Calculated properties

When SbP3S6 (space group Pmc21) is calculated with r2SCAN+D3(BJ), the mean distance from P to its 3 nearest neighbours is 2.243 Å.